{"formula": "α-cristobalite SiO2(101) with 4.9 single silanols per nm²", "case": "reaction O-WCl5* + NH3 → O-WCl4(NH2)* + HCl (co-reactant's ligand exchange; following O-H* + WCl6 → O-WCl5* + HCl; the grafted W is bonded to one O of the surface), 1.63 nm² cell", "xc": "rev-vdW-DF2//r²SCAN+rVV10", "remark": "not checked against measurements", "ΔE_ads of the pre-reaction complex (negative when bound) [eV]": -0.69, "final-state energy with the by-product desorbed, referenced to the isolated reactants [eV]": -0.07, "reaction energy from isolated reactants to adsorbed products (before desorption) [eV]": -0.30, "energy of desorption of the volatile reaction product [eV]": 0.23}